Crystal; Space group; System; Method; Remark; Result
Pt2Si; I4/mmm; freestanding (001) thin film (t = 0.7 nm), 5 atomic layers thick, Si-terminated top and bottom, current in the [010] direction at 300 K; PBEsol on rescaled r2SCAN geometries; not checked against measurements; "ballistic conductance normalised to width 5.82 G₀/nm; ballistic conductance normalised to cross-sectional area 0.651 ×10¹⁵ S/m²; ratio of ballistic conductance per cross-sectional area to that of the bulk 1.30; CRTA conductivity divided by the bulk value at identical τ 0.768"
TaP; I41md; freestanding (001) thin film (t = 0.57 nm), 4-atomic-layer asymmetric slab, ordered H adsorption on the Ta-terminated top side at 9 × 10¹⁴ atoms/cm², 300 K, conduction along the high-conductance in-plane <100> axis; PBEsol on rescaled r2SCAN geometries; "not checked against measurements; the relaxation wasn't fully converged; functionals differ widely on its moments"; "ballistic conductance per unit width for a Fermi level shift of -0.2 eV 4.91 G₀/nm; ballistic conductance per unit width for a Fermi level shift of -0.1 eV 5.15 G₀/nm; ballistic conductance per unit width for a Fermi level shift of +0.1 eV 4.05 G₀/nm; ballistic conductance per unit width for a Fermi level shift of +0.2 eV 3.13 G₀/nm"
RuSi; Pm-3m; freestanding (110) thin film (t = 1.44 nm), 7-monolayer film, J ∥ [1-10], 300 K; PBEsol + non-self-consistent spin-orbit coupling on rescaled r2SCAN geometries; not checked against measurements; "ballistic conductance normalised to width 7.97 G₀/nm; ballistic conductance normalised to cross-sectional area 0.429 ×10¹⁵ S/m²; ratio of ballistic conductance per cross-sectional area to that of the bulk 0.995; CRTA conductivity divided by the bulk value at identical τ 0.699"
AuAl2; Fm-3m; freestanding (110) thin film (t = 1.49 nm), 7-monolayer film, J ∥ [001], 300 K; r2SCAN; not checked against measurements; "ballistic conductance per unit width for a Fermi level shift of -0.2 eV 13.4 G₀/nm; ballistic conductance per unit width for a Fermi level shift of -0.1 eV 13.0 G₀/nm; ballistic conductance per unit width for a Fermi level shift of +0.1 eV 11.4 G₀/nm; ballistic conductance per unit width for a Fermi level shift of +0.2 eV 9.81 G₀/nm"
Al3Hf; I4/mmm; freestanding (101) thin film (t = 0.81 nm), D022, 9 layers thick, both faces Al-terminated, termination plane 0.90 Å over the next Al layer, T = 300 K, conduction along [1-1-1]; PBEsol + non-self-consistent spin-orbit coupling on rescaled r2SCAN geometries; "not checked against measurements; partly reconstructed from the ideal cut"; "ballistic conductance normalised to width 3.12 G₀/nm; ballistic conductance normalised to cross-sectional area 0.300 ×10¹⁵ S/m²; ratio of ballistic conductance per cross-sectional area to that of the bulk 0.626; CRTA conductivity divided by the bulk value at identical τ 0.472"
TaSi2; P6222; freestanding (0001) thin film (t = 0.87 nm), 4-monolayer film, J ∥ [11-20], 300 K; r2SCAN; not checked against measurements; "ballistic conductance normalised to width 6.08 G₀/nm; ballistic conductance normalised to cross-sectional area 0.539 ×10¹⁵ S/m²; ratio of ballistic conductance per cross-sectional area to that of the bulk 1.44; CRTA conductivity divided by the bulk value at identical τ 1.20"
CuAl2; I4/mcm; freestanding (101) thin film (t = 0.75 nm), atomic layers: 12, termination: Al on Cu (both surfaces), as-cut outer layer spacing: 0.34 Å, adsorbate: N (ordered, top surface), coverage: 4.3 atoms/nm², temperature: 300 K, current direction: [010]; RPBE on rescaled r2SCAN geometries; "not checked against measurements; partly reconstructed from the ideal cut"; "ballistic conductance normalised to width 4.20 G₀/nm; ballistic conductance normalised to cross-sectional area 0.426 ×10¹⁵ S/m²; ratio of ballistic conductance per cross-sectional area to that of the bulk 0.452; CRTA conductivity divided by the bulk value at identical τ 0.276; fraction of the adsorbate-free film's ballistic conductance along the same lattice direction 0.642"
Pd2Al3; P-3m1; freestanding (11-20) thin film (t = 1.48 nm), 7-monolayer film, J ∥ [1-100], 300 K; r2SCAN; not checked against measurements; "ballistic conductance per unit width for a Fermi level shift of -0.2 eV 9.95 G₀/nm; ballistic conductance per unit width for a Fermi level shift of -0.1 eV 10.2 G₀/nm; ballistic conductance per unit width for a Fermi level shift of +0.1 eV 9.12 G₀/nm; ballistic conductance per unit width for a Fermi level shift of +0.2 eV 9.49 G₀/nm"
WSi2; I4/mmm; freestanding (110) thin film (t = 1.14 nm), slab of 5 atomic layers, ordered H adlayer (5.6 atoms/nm²) on the top surface, 300 K, transport along [1-10]; RPBE on rescaled r2SCAN geometries; not checked against measurements; "ballistic conductance normalised to width 5.86 G₀/nm; ballistic conductance normalised to cross-sectional area 0.396 ×10¹⁵ S/m²; ratio of ballistic conductance per cross-sectional area to that of the bulk 2.98; CRTA conductivity divided by the bulk value at identical τ 1.57; fraction of the adsorbate-free film's ballistic conductance along the same lattice direction 0.906"
Ti; P63/mmc; freestanding (0001) thin film (t = 1.39 nm), 6-monolayer film, J ∥ [1-100], 300 K; PBEsol on rescaled r2SCAN geometries; "not checked against measurements; functionals differ widely on its moments"; "ballistic conductance per unit width for a Fermi level shift of -0.2 eV 15.7 G₀/nm; ballistic conductance per unit width for a Fermi level shift of -0.1 eV 15.6 G₀/nm; ballistic conductance per unit width for a Fermi level shift of +0.1 eV 16.8 G₀/nm; ballistic conductance per unit width for a Fermi level shift of +0.2 eV 18.1 G₀/nm"
Mo3Al; Pm-3n; freestanding (110) thin film (t = 0.61 nm), 7-atomic-layer slab, both surfaces Mo-terminated, unrelaxed spacing of 0.87 Å to the subsurface Al layer, T = 300 K, transport along [001]; RPBE on rescaled r2SCAN geometries; "not checked against measurements; functionals differ widely on its moments"; "ballistic conductance per unit width for a Fermi level shift of -0.2 eV 5.42 G₀/nm; ballistic conductance per unit width for a Fermi level shift of -0.1 eV 6.87 G₀/nm; ballistic conductance per unit width for a Fermi level shift of +0.1 eV 8.21 G₀/nm; ballistic conductance per unit width for a Fermi level shift of +0.2 eV 7.19 G₀/nm"
Re; P63/mmc; free-standing 0.63 nm thick (10-11) film, 6 atomic layers, both faces Re-terminated and cut 0.35 Å above the next layer, 300 K, current along [1-210]; PBEsol on rescaled r2SCAN geometries; not checked against measurements; "ballistic conductance normalised to width 11.8 G₀/nm; ballistic conductance normalised to cross-sectional area 1.46 ×10¹⁵ S/m²; ratio of ballistic conductance per cross-sectional area to that of the bulk 1.26; CRTA conductivity divided by the bulk value at identical τ 1.04"
PdSi; Pnma; freestanding (100) thin film (t = 0.56 nm), 8-atomic-layer slab, both surfaces Si-terminated, unrelaxed spacing of 0.97 Å to the subsurface Pd layer, T = 300 K, transport along [001]; PBEsol on rescaled r2SCAN geometries; not checked against measurements; "ballistic conductance per unit width for a Fermi level shift of -0.2 eV 4.31 G₀/nm; ballistic conductance per unit width for a Fermi level shift of -0.1 eV 3.61 G₀/nm; ballistic conductance per unit width for a Fermi level shift of +0.1 eV 2.34 G₀/nm; ballistic conductance per unit width for a Fermi level shift of +0.2 eV 2.36 G₀/nm"
Nb3Al; Pm-3n; free-standing 1.09 nm thick (111) film, 15 atomic layers, both faces Al-terminated, 300 K, current along [1-21]; RPBE on rescaled r2SCAN geometries; not checked against measurements; "ballistic conductance per unit width for a Fermi level shift of -0.2 eV 3.75 G₀/nm; ballistic conductance per unit width for a Fermi level shift of -0.1 eV 3.48 G₀/nm; ballistic conductance per unit width for a Fermi level shift of +0.1 eV 2.86 G₀/nm; ballistic conductance per unit width for a Fermi level shift of +0.2 eV 2.68 G₀/nm"
WC; P-6m2; freestanding (0001) thin film (t = 1.28 nm), 9 atomic layers thick, W-terminated top and bottom, top side covered with 6.8 ordered N adatoms per nm², current in the [1-100] direction at 300 K; RPBE on rescaled r2SCAN geometries; not checked against measurements; "ballistic conductance normalised to width 7.65 G₀/nm; ballistic conductance normalised to cross-sectional area 0.461 ×10¹⁵ S/m²; ratio of ballistic conductance per cross-sectional area to that of the bulk 1.68; CRTA conductivity divided by the bulk value at identical τ 1.37; fraction of the adsorbate-free film's ballistic conductance along the same lattice direction 1.15"
Ni; Fm-3m; freestanding (111) thin film (t = 0.4 nm), 2-monolayer film, J ∥ [1-21], 300 K; RPBE on rescaled PBEsol geometries; not checked against measurements; "ballistic conductance normalised to width 7.84 G₀/nm; ballistic conductance normalised to cross-sectional area 1.48 ×10¹⁵ S/m²; ratio of ballistic conductance per cross-sectional area to that of the bulk 0.855; CRTA conductivity divided by the bulk value at identical τ 1.01; relative contribution of the majority spin channel to the total ballistic conductance 35 %"
Al3Ir; P63/mmc; freestanding (11-20) thin film (t = 0.64 nm), 3-monolayer film, J ∥ [1-100], 300 K; PBEsol + non-self-consistent spin-orbit coupling on rescaled r2SCAN geometries; not checked against measurements; "ballistic conductance normalised to width 4.32 G₀/nm; ballistic conductance normalised to cross-sectional area 0.522 ×10¹⁵ S/m²; ratio of ballistic conductance per cross-sectional area to that of the bulk 2.00; CRTA conductivity divided by the bulk value at identical τ 1.51"
MoP; P-6m2; freestanding (11-20) thin film (t = 1.13 nm), slab of 7 atomic layers, ordered Cl adlayer (5.6 atoms/nm²) on the top surface, 300 K, transport along [1-100]; PBEsol + non-self-consistent spin-orbit coupling on rescaled r2SCAN geometries; "not checked against measurements; functionals differ widely on its moments; the adsorbed atoms are so close that they probably repel and overlap; run without spin, though it may be magnetic"; "ballistic conductance normalised to width 4.72 G₀/nm; ballistic conductance normalised to cross-sectional area 0.325 ×10¹⁵ S/m²; ratio of ballistic conductance per cross-sectional area to that of the bulk 0.525; CRTA conductivity divided by the bulk value at identical τ 0.173; fraction of the adsorbate-free film's ballistic conductance along the same lattice direction 1.38"
Co; P63/mmc; freestanding (0001) thin film (t = 0.79 nm), slab of 4 atomic layers, ordered N adlayer (9.6 atoms/nm²) on the top surface, 300 K, transport along [11-20]; RPBE on rescaled PBEsol geometries; "not checked against measurements; a lower magnetic state may have been missed"; "ballistic conductance normalised to width 10.0 G₀/nm; ballistic conductance normalised to cross-sectional area 0.955 ×10¹⁵ S/m²; ratio of ballistic conductance per cross-sectional area to that of the bulk 0.896; CRTA conductivity divided by the bulk value at identical τ 0.568; relative contribution of the majority spin channel to the total ballistic conductance 41 %; fraction of the adsorbate-free film's ballistic conductance along the same lattice direction 0.856"
Nb; Im-3m; freestanding (110) thin film (t = 1.17 nm), slab of 5 atomic layers, ordered O adlayer (6.4 atoms/nm²) on the top surface, 300 K, transport along [001]; PBEsol on rescaled r2SCAN geometries; not checked against measurements; "ballistic conductance per unit width for a Fermi level shift of -0.2 eV 21.6 G₀/nm; ballistic conductance per unit width for a Fermi level shift of -0.1 eV 20.8 G₀/nm; ballistic conductance per unit width for a Fermi level shift of +0.1 eV 20.0 G₀/nm; ballistic conductance per unit width for a Fermi level shift of +0.2 eV 19.6 G₀/nm"
NbSi2; P6222; freestanding (10-11) thin film (t = 0.78 nm), 20-layer slab, Si-terminated on both sides, outermost Si–Si interlayer spacing 0.67 Å before relaxation, transport along [1-210] at 300 K; PBEsol + non-self-consistent spin-orbit coupling on rescaled r2SCAN geometries; "not checked against measurements; partly reconstructed from the ideal cut"; "ballistic conductance per unit width for a Fermi level shift of -0.2 eV 2.08 G₀/nm; ballistic conductance per unit width for a Fermi level shift of -0.1 eV 1.61 G₀/nm; ballistic conductance per unit width for a Fermi level shift of +0.1 eV 1.62 G₀/nm; ballistic conductance per unit width for a Fermi level shift of +0.2 eV 1.26 G₀/nm"
IrSi; Pnma; freestanding (001) thin film (t = 1.26 nm), 16-atomic-layer slab, both surfaces Si-terminated, unrelaxed spacing of 0.89 Å to the subsurface Ir layer, T = 300 K, transport along [100]; RPBE on rescaled r2SCAN geometries; not checked against measurements; "ballistic conductance normalised to width 3.08 G₀/nm; ballistic conductance normalised to cross-sectional area 0.188 ×10¹⁵ S/m²; ratio of ballistic conductance per cross-sectional area to that of the bulk 0.953; CRTA conductivity divided by the bulk value at identical τ 0.696"
TaN; Fm-3m; free-standing 1.91 nm thick (111) film, 15 atomic layers, both faces Ta-terminated, 300 K, current along [10-1]; PBEsol on rescaled r2SCAN geometries; not checked against measurements; "ballistic conductance per unit width for a Fermi level shift of -0.2 eV 21.8 G₀/nm; ballistic conductance per unit width for a Fermi level shift of -0.1 eV 22.3 G₀/nm; ballistic conductance per unit width for a Fermi level shift of +0.1 eV 24.4 G₀/nm; ballistic conductance per unit width for a Fermi level shift of +0.2 eV 24.4 G₀/nm"
Ru2Al3; I4/mmm; freestanding (001) thin film (t = 2.14 nm), 15-atomic-layer slab, both surfaces Al-terminated, unrelaxed spacing of 1.26 Å to the subsurface Ru layer, T = 300 K, transport along [010]; RPBE on rescaled r2SCAN geometries; not checked against measurements; "ballistic conductance per unit width for a Fermi level shift of -0.2 eV 15.4 G₀/nm; ballistic conductance per unit width for a Fermi level shift of -0.1 eV 14.1 G₀/nm; ballistic conductance per unit width for a Fermi level shift of +0.1 eV 12.5 G₀/nm; ballistic conductance per unit width for a Fermi level shift of +0.2 eV 11.7 G₀/nm"